Simulation summary

Formula, Space group, Case, Method, Remark, Result
β-Ga2O3, C2/m, "Ca on Ga's site next to interstitial H, charge +1, spin 1/2, on the Ga site with 6 O at a mean 2.00 Å, about C1 symmetry, nucleus: Ga with 4 O at 1.80 to 1.90 Å, 1.9 Å from the atom with the most spin", r2SCAN on HSE06 geometries, -, quadrupole coupling eQVzz/h of ⁶⁹Ga 31.0 MHz; net spin on the atom (in its Voronoi cell) -0.005 electrons
wurtzite GaN, -, "As–F defect pair (As_N–F_i), charge 0, spin 1/2, about Cs symmetry, nucleus: Ga with 3 N at 1.93 to 1.95 Å, 1 F at 2.15 Å and 1 As at 2.40 Å, 2.4 Å from the atom with the most spin", HSE06 hybrid DFT, this charge is never the stable one, quadrupole coupling eQVzz/h of ⁶⁹Ga 39.2 MHz; field-gradient asymmetry η 0.06; net spin on the atom (in its Voronoi cell) 0.053 electrons; net s spin on the atom (in its PAW sphere) 0.003 electrons; net p spin on the atom (in its PAW sphere) 0.029 electrons; net d spin on the atom (in its PAW sphere) 0.010 electrons